Computed values

La2Cu8AlIn (space group Immm) by WC (remark: doubtful: it includes the strain energy of another functional's geometry) => energy of mixing from LaCu4In and LaCu4Al in the Cmmm structure 4.756 meV/atom